r2SCAN+rVV10 with HSE06 band edges run on RbCl (100) (Fm-3m)/Pb3O4 (100) (Pbam) interface finished: valence offset (film less substrate) = -1.13 eV, conduction offset (film less substrate) = 3.42 eV